1. amorphous In-Ga-Zn oxide (In:Ga:Zn = 3:2:1), O atom (neighbours Ga at 1.87 Å (which has 4 O), Ga at 1.93 Å (4 O), In at 2.13 Å (6 O); 1.46 Å from the defect) at an O vacancy (charge +2; the missing O was bonded to 1 In and 2 Ga; nearest metals Ga at 1.7 Å, In at 2.4 Å, Ga at 2.9 Å, Ga at 3.0 Å and In at 3.4 Å): HSE06 ΔSCF on r2SCAN geometries (remark: not checked against measurements; a learned potential made the glass; includes a lasting rearrangement of the glass; without the cell's charged background, about 0.2 eV higher per unit of positive charge) O 1s core-level shift (CLS) from the mean O binding energy in the pristine film 0.80 eV
2. baddeleyite-type HfO2, Sr-for-Hf substitution neighboring a Ti-for-Hf substitution, charge -2, atom: O with 1 Ti at 1.77 Å, 1 Hf at 2.12 Å and 1 Sr at 2.36 Å, 1.8 Å from the defect: r2SCAN ΔSCF (remark: such values missed their lab check) O 1s BE shift referenced to the same crystallographic site in the pristine host -0.50 eV, O 1s core-level binding energy shift relative to the average over O sites in the perfect crystal -0.75 eV, initial-state component of the oxygen 1s XPS chemical shift, referenced to the same crystallographic site in the defect-free host -0.20 eV, core-hole screening component of the oxygen 1s XPS chemical shift vs. the same crystallographic site in the defect-free crystal -0.30 eV
3. a-ZrO2 on a-Al2O3, O atom (bonded to 4 Al at 1.75 to 2.22 Å; 3.0 Å from the defect's centre; 2.2 Å into the amorphous Al2O3 from the interface) at an O vacancy (charge +2; 3.0 Å into the amorphous Al2O3 from the interface) in a stack: HSE06 ΔSCF (remark: atoms' shifts narrowly missed their lab check; one small model of the interface; includes a wider rearrangement of the stack) O 1s binding energy shift with respect to the same atom without the defect 0.89 eV
4. amorphous SiO2 with 4.1 OH per nm², O atom (in C8H20HfO4; bonded to C and Hf, and to Si of the surface) of reacted Hf(OEt)4 (split into C6H15HfO3 (on O) and C2H5O (on Si)), coverage 0.34 per nm²: PBEsol ΔSCF on r2SCAN+rVV10 geometries (remark: not checked against measurements; one small patch, and a learned potential made the glass; the surface is metastable, as it has a lower form; other products may be lower) core-level O 1s binding-energy shift (relative to O bonded to C and Hf in gaseous Hf(OEt)4, a mean over 4 such atoms) 1.61 eV
5. In-Ga-O in the amorphous phase (In:Ga at. ratio 2:1), O atom (of a hydroxyl; neighbours Ga at 1.89 Å (which has 4 O), In at 2.33 Å (6 O), In at 2.35 Å (6 O); H at 1.003 Å; 1.0 Å from the defect) at interstitial H (charge +1; as a hydroxyl; nearest metals Ga at 2.3 Å, In at 2.4 Å, Ga at 2.6 Å, In at 3.0 Å and In at 3.4 Å): r2SCAN ΔSCF (remark: a learned potential made the glass; without the cell's charged background, about 0.2 eV higher per unit of positive charge) O 1s core-level shift (CLS) from the mean O binding energy in the pristine film 1.48 eV
6. HfO2/SiO2 on Si(001), O atom (bonded to 3 Hf at 2.01 to 2.11 Å; 2.5 Å from the defect's centre; 4.5 Å into the amorphous HfO2 from the SiO2/HfO2 interface nearest the channel's upper face) at an O vacancy (charge 0; 3.5 Å into the amorphous HfO2 from the SiO2/HfO2 interface nearest the channel's upper face) in a stack: PBEsol ΔSCF on HSE06 geometries (remark: atoms' shifts narrowly missed their lab check; one small model of the interface; without the defect, a final state kept from drawing electrons into an empty level; a final state kept from drawing electrons into an empty level) O 1s binding energy shift with respect to the same atom without the defect 0.07 eV, O 1s binding-energy shift excluding final-state screening, vs. the same atom with no defect 0.15 eV, O 1s chemical shift due to final-state effects, relative to the same atom in the defect-free system -0.08 eV
7. non-crystalline In–Ga–Zn oxide with [In]:[Ga]:[Zn] = 2:1:3, O atom (neighbours Ga at 1.85 Å (which has 4 O), In at 2.03 Å (4 O), In at 2.18 Å (5 O); 2.21 Å from the defect) at an O vacancy (charge +2; the missing O was bonded to 3 In and 1 Ga; nearest metals In at 2.2 Å, In at 2.3 Å, In at 2.5 Å, Ga at 2.6 Å and Ga at 3.1 Å): HSE06 ΔSCF on r2SCAN geometries (remark: not checked against measurements; a learned potential made the glass; without the cell's charged background, about 0.2 eV higher per unit of positive charge) O 1s core-level shift (CLS) from the mean O binding energy in the pristine film 0.51 eV
8. a-HfO2 on a-Al2O3, O atom (bonded to 1 H at 0.97 Å, 1 Al at 1.80 Å and 1 Hf at 2.15 Å; bonded to the added H; 0.5 Å into the amorphous HfO2 from the interface) at an O vacancy with added H (charge +3; 1.2 Å into the amorphous HfO2 from the interface) in a stack: r2SCAN ΔSCF on HSE06 geometries (remark: atoms' shifts narrowly missed their lab check; one small model of the interface; includes a wider rearrangement of the stack; atoms move off their sites; the passivant doesn't stay bonded at the defect) O 1s binding energy shift relative to the average inside the defect-free amorphous HfO2 2.24 eV
9. amorphous In2O3, O atom (of a hydroxyl; neighbours In at 2.24 Å (which has 5 O), In at 2.33 Å (6 O), In at 2.34 Å (6 O); H at 0.971 Å; 0.97 Å from the defect) at interstitial H (charge -1; as a hydroxyl; nearest metals In at 2.5 Å, In at 2.6 Å, In at 2.6 Å, In at 2.7 Å and In at 3.0 Å): LAK ΔSCF on r2SCAN geometries (remark: a learned potential made the glass; it may ionize in a larger cell; metals trap two of the electrons, and in HSE06 such forms are almost never as stable as charge +1; includes a lasting rearrangement of the glass; without the cell's charged background, about 0.2 eV higher per unit of positive charge) O 1s core-level shift (CLS) from the mean O binding energy in the pristine film 1.78 eV
10. Ga-Zn-O in the amorphous phase (Ga:Zn at. ratio 1:2), O atom (neighbours Zn at 1.97 Å (which has 4 O), Zn at 1.97 Å (4 O), Zn at 1.98 Å (4 O), Zn at 2.25 Å (4 O); 2.31 Å from the defect) at an O vacancy (charge 0; the missing O was bonded to 4 Zn; nearest metals Zn at 1.7 Å, Zn at 1.8 Å, Zn at 2.0 Å, Zn at 3.1 Å and Zn at 3.3 Å): LAK ΔSCF on r2SCAN geometries (remark: not checked against measurements; a learned potential made the glass) O 1s core-level shift (CLS) from the mean O binding energy in the pristine film -0.76 eV
11. In-Ga-O in the amorphous phase (In:Ga at. ratio 1:2), O atom (neighbours Ga at 1.85 Å (which has 4 O), Ga at 1.86 Å (4 O), Ga at 1.96 Å (5 O); 3.0 Å from the defect) at an O vacancy (charge +2; the missing O was bonded to 3 Ga; nearest metals Ga at 2.2 Å, Ga at 2.6 Å, Ga at 2.6 Å, Ga at 3.1 Å and Ga at 3.2 Å): r2SCAN ΔSCF (remark: not checked against measurements; a learned potential made the glass; includes a lasting rearrangement of the glass; without the cell's charged background, about 0.2 eV higher per unit of positive charge) O 1s core-level shift (CLS) from the mean O binding energy in the pristine film 0.70 eV
12. model 2 of the amorphous SiO2/amorphous InGaZnO4 heterostructure, O atom (bonded to 1 Ga at 1.85 Å, 1 Zn at 2.01 Å and 1 In at 2.13 Å; 3.1 Å from the defect's centre; 4.5 Å into the amorphous InGaZnO4 from the interface) at an O vacancy with added F (charge +1; 1.9 Å into the amorphous InGaZnO4 from the interface) in a stack: r2SCAN ΔSCF on HSE06 geometries (remark: atoms' shifts narrowly missed their lab check; one small model of the interface) O 1s binding energy shift with respect to the same atom without the defect 0.54 eV
13. a-Al2O3 on a-In3GaZn2O8, O atom (bonded to 1 Ga at 1.84 Å and 2 In at 2.15 to 2.18 Å; 5.1 Å from the defect's centre; 1.3 Å into the amorphous In3GaZn2O8 from the interface) at an O vacancy (charge 0; 1.1 Å into the amorphous In3GaZn2O8 from the interface) in a stack: PBEsol ΔSCF on HSE06 geometries (remark: atoms' shifts narrowly missed their lab check; one small model of the interface; includes a wider rearrangement of the stack; atoms move off their sites) O 1s binding energy shift relative to the average inside the defect-free amorphous In3GaZn2O8 -0.27 eV, O 1s binding energy shift due to initial-state effects, relative to the line averaged over the interior of the amorphous In3GaZn2O8 before the defect is introduced -0.47 eV, O 1s CLS, screening part (ref. mean line inside defect-free a-In3GaZn2O8) 0.20 eV
14. bare TiN(100), O atom (bonded to C, and to Ti of the surface) of intact adsorbed COS, coverage 0.86 per nm²: RPBE ΔSCF on r2SCAN+rVV10 geometries (remark: not checked against measurements) BE(O 1s) + Φ(adsorbate-free surface) − BE(O 1s, O bonded to C in COS gas) -6.41 eV
15. Si4O5N2-covered Si(001), O atom (bonded to 3 Si at 1.75 to 1.85 Å; 0.1 Å from the defect's centre; 0.3 Å into the amorphous Si4O5N2 from the interface) at an N vacancy (charge +1; 0.4 Å into the amorphous Si4O5N2 from the interface) in a stack: PBEsol ΔSCF on HSE06 geometries (remark: atoms' shifts narrowly missed their lab check; one small model of the interface; atoms move off their sites) O 1s binding energy shift relative to the average inside the defect-free amorphous Si4O5N2 1.16 eV, O 1s binding energy shift due to initial-state effects, relative to the line averaged over the interior of the amorphous Si4O5N2 before the defect is introduced 2.21 eV, O 1s CLS, screening part (ref. mean line inside defect-free a-Si4O5N2) -1.05 eV
16. amorphous InGaZnO4, O atom (neighbours Zn at 1.88 Å (which has 4 O), Zn at 2.02 Å (4 O), Zn at 2.03 Å (4 O), In at 2.31 Å (4 O); 2.54 Å from the defect) at an O vacancy holding one H (charge -1; as H on metal; the missing O was bonded to 2 In, 1 Ga and 1 Zn; nearest metals In at 1.8 Å, Zn at 1.9 Å, Ga at 2.3 Å, In at 2.6 Å and Zn at 3.0 Å): r2SCAN ΔSCF (remark: not checked against measurements; a learned potential made the glass; it may ionize in a larger cell; metals trap two of the electrons, and in HSE06 such forms are almost never as stable as charge +1; without the cell's charged background, about 0.2 eV higher per unit of positive charge) O 1s core-level shift (CLS) from the mean O binding energy in the pristine film -0.80 eV
17. Ga-Zn-O in the amorphous phase (Ga:Zn at. ratio 1:1), O atom (neighbours Ga at 1.81 Å (which has 4 O), Zn at 1.87 Å (3 O), Zn at 1.93 Å (4 O); 3.08 Å from the defect) at an O vacancy (charge +2; the missing O was bonded to 3 Ga; nearest metals Ga at 1.8 Å, Ga at 2.2 Å, Ga at 2.5 Å, Zn at 2.9 Å and Zn at 3.8 Å): LAK ΔSCF on r2SCAN geometries (remark: not checked against measurements; a learned potential made the glass; includes a lasting rearrangement of the glass; without the cell's charged background, about 0.2 eV higher per unit of positive charge) O 1s core-level shift (CLS) from the mean O binding energy in the pristine film -0.03 eV
18. non-crystalline In–Ga–Zn oxide with [In]:[Ga]:[Zn] = 5:1:6, O atom (neighbours In at 2.08 Å (which has 5 O), In at 2.17 Å (5 O), In at 2.18 Å (5 O), In at 2.32 Å (6 O)), defect-free, quenched sample 6: LAK ΔSCF on r2SCAN geometries (remark: not checked against measurements; a learned potential made the glass) O 1s core-level shift (CLS) from the mean O binding energy in the pristine film 0.26 eV
19. amorphous In-Ga-Zn oxide (In:Ga:Zn = 1:1:4), O atom (neighbours Zn at 1.93 Å (which has 3 O), Zn at 1.96 Å (4 O), Zn at 1.97 Å (4 O), Zn at 2.13 Å (5 O); 2.8 Å from the defect) at an O vacancy holding two H (charge 0; as two H on metals; the missing O was bonded to 1 In, 1 Ga and 2 Zn; nearest metals Ga at 1.8 Å, Zn at 2.1 Å, In at 2.4 Å, Zn at 2.6 Å and Ga at 3.3 Å): HSE06 ΔSCF on r2SCAN geometries (remark: not checked against measurements; a learned potential made the glass) O 1s core-level shift (CLS) from the mean O binding energy in the pristine film -0.02 eV
20. cubic Y2O3, O vacancy neighboring the H interstitial, charge +1, atom: O with 4 Y at 2.18 to 2.35 Å, 4.6 Å from the defect: r2SCAN ΔSCF (remark: such values missed their lab check; the H fills the vacancy) O 1s binding energy shift with respect to the pristine bulk 0.43 eV, initial-state contribution to the O 1s core-level shift relative to the perfect crystal 0.41 eV, final-state term of the O 1s CLS (referenced to the defect-free bulk) 0.02 eV
21. (0001)-oriented α-Al2O3 with its surface hydroxylated to 15.3 bridging OH per nm², O atom (in C4H10AlO3; bonded to H, O and Al; donating an H bond to O) of the adsorbed product of the step O-AlEt2* + O3 → O-AlEt(CH2CH2-OOOH)* (earlier: AlEt3 monomer binds at O-H and loses Et as C2H6), coverage 0.73 per nm²: HSE06 ΔSCF on r2SCAN+rVV10 geometries (remark: not checked against measurements; the product may have lower forms; less sure, as electrons probably drifted into a level that the hole pulls down) chemical shift ΔE_b of the oxygen 1s binding energy relative to oxygen bonded to oxygen in O3 vapour -3.88 eV
22. dimerized Si(100) (2×1) fully covered by OH/H pairs, one per dimer, with the OH groups in line along one side of the row, O atom (bonded to 2 Si of the surface) of reacted SOCl2 (split into Cl2S (with no bond to the surface) and O (on Si)), coverage 0.85 per nm²: r2SCAN ΔSCF on r2SCAN+rVV10 geometries (remark: not checked against measurements; the surface is metastable, as it has a lower form; other products may be lower) O 1s binding energy minus that of O bonded to S in gaseous SOCl2 -3.45 eV, initial-state contribution to the O 1s core-level shift relative to O bonded to S in gas-phase SOCl2 -1.58 eV, screening contribution to the O 1s binding energy shift with respect to O bound to S in gaseous SOCl2 -1.87 eV
23. bare GaN(10-10), O atom (in OH; bonded to H, and to Ga of the surface) of reacted H2O (split into OH (on Ga) and H (on N)), coverage 1.01 per nm²: PBEsol ΔSCF on r2SCAN+rVV10 geometries (remark: not checked against measurements; other products may be lower) O 1s binding energy shift relative to O bonded to 2 H in gas-phase H2O -4.29 eV
24. non-crystalline In–Ga–Zn oxide with [In]:[Ga]:[Zn] = 1:3:2, O atom (of a hydroxyl; neighbours Zn at 2.08 Å (which has 4 O), Zn at 2.08 Å (4 O), In at 2.17 Å (6 O); H at 0.987 Å; 0.99 Å from the defect) at interstitial H (charge +1; as a hydroxyl; nearest metals Zn at 2.5 Å, Zn at 2.5 Å, In at 2.6 Å, In at 2.7 Å and In at 2.8 Å): LAK ΔSCF on r2SCAN geometries (remark: a learned potential made the glass; without the cell's charged background, about 0.2 eV higher per unit of positive charge) O 1s core-level shift (CLS) from the mean O binding energy in the pristine film 1.79 eV
25. a-HfO2 on a-InGa3Zn2O8, O atom (bonded to 3 Hf at 2.08 to 2.21 Å; 2.4 Å from the defect's centre; 1.6 Å into the amorphous HfO2 from the interface) at an O vacancy (charge 0; 1.1 Å into the amorphous HfO2 from the interface) in a stack: HSE06 ΔSCF (remark: atoms' shifts narrowly missed their lab check; one small model of the interface) O 1s binding energy shift with respect to the same atom without the defect 0.09 eV
26. (2×2) phase of fcc-site O on Ir(111) at 1/4 ML coverage, O atom (bonded to W) of intact adsorbed WOCl4, coverage 0.98 per nm²: PBEsol ΔSCF on r2SCAN+rVV10 geometries (remark: not checked against measurements; partly dissociated, with a bond stretched by over 18%; at best metastable, as a reacted form is lower; a bond of the surface opens) BE(O 1s) + Φ(adsorbate-free surface) − BE(O 1s, O bonded to W in WOCl4 gas) -3.19 eV
27. zinc-blende SiGe (F-43m, no. 216), Sb-for-Si substitution neighboring the O interstitial, an ordered alloy, charge -1, atom: O with 2 Si at 1.75 to 1.76 Å, part of the defect: PBEsol ΔSCF on r2SCAN geometries (remark: such values missed their lab check; one k-point can split like atoms by about 0.3 eV) ΔE_B(O 1s) relative to O_i (q = 0) -0.85 eV
28. amorphous Ga-Zn oxide (Ga:Zn = 5:1), O atom (of a hydroxyl; neighbours Ga at 1.99 Å (which has 5 O), Zn at 2.09 Å (5 O); H at 0.974 Å; 0.97 Å from the defect) at interstitial H (charge -1; as a hydroxyl; nearest metals Ga at 2.5 Å, Ga at 2.5 Å, Ga at 2.5 Å, Zn at 2.6 Å and Ga at 3.2 Å): r2SCAN ΔSCF (remark: a learned potential made the glass; metals trap two of the electrons; without the cell's charged background, about 0.2 eV higher per unit of positive charge) O 1s core-level shift (CLS) from the mean O binding energy in the pristine film 0.60 eV
29. clean CoSi2(111) surface with Si–Co–Si trilayer termination, O atom (bonded to Ru, and to Si of the surface; one of 4 alike) of intact adsorbed RuO4, coverage 0.91 per nm²: PBEsol ΔSCF on r2SCAN+rVV10 geometries (remark: not checked against measurements; partly dissociated, with a bond stretched by over 18%; may be in another magnetic state; at best metastable, as a reacted form is lower; a bond of the surface opens) BE(O 1s) + Φ(adsorbate-free surface) − BE(O 1s, O bonded to Ru in RuO4 gas) -4.88 eV
30. Al2O3 on Ga-terminated GaAs(001), O atom (bonded to 1 Al at 1.81 Å and 2 Ga at 1.91 Å; 1.9 Å from the defect's centre; 0.3 Å into the amorphous Al2O3 from the interface) at a Ga dangling bond (backed by two As and one O) (charge 0; spin moment 1 μB; 0.5 Å into the GaAs from the interface) in a stack: r2SCAN ΔSCF on HSE06 geometries (remark: atoms' shifts narrowly missed their lab check; one small model of the interface; the mean of any spin-split line) O 1s binding energy shift relative to the average inside the defect-free amorphous Al2O3 -1.26 eV
31. rutile TiO2 (P42/mnm, no. 136), Ta-for-Ti substitution, charge +1, atom: O with 1 Ta at 1.97 Å and 2 Ti at 2.00 Å, 2.0 Å from the defect: PBEsol ΔSCF on r2SCAN geometries (remark: such values missed their lab check) O 1s binding energy shift with respect to the pristine bulk 0.23 eV
32. non-crystalline In–Ga–Zn oxide with [In]:[Ga]:[Zn] = 2:1:2, hydroxyl's O at interstitial H (charge +1): r2SCAN ΔSCF (remark: a learned potential made the glass; without the cell's charged background, about 0.2 eV higher per unit of positive charge; some sites aren't minima in HSE06; some sites include a lasting rearrangement of the glass) O 1s BE shift vs. the defect-free film's O mean (average of 28 sites) 1.43 eV, O 1s core-level shift (CLS) from the mean O 1s BE of the defect-free film, minimum across 28 sites 0.78 eV, O 1s BE shift vs. the defect-free film's O mean (highest of 28 sites) 2.43 eV, average O 1s chemical shift for oxygen bonded to 2 In (4 sites, relative to the mean oxygen binding energy in the defect-free film) 1.10 eV, O 1s core-level binding energy shift relative to the O average in the defect-free film, averaged over the 3 sites bonded to 2 In and 1 Ga 1.30 eV, O 1s core-level binding energy shift relative to the O average in the defect-free film, averaged over the 6 sites bonded to 2 In and 1 Zn 1.29 eV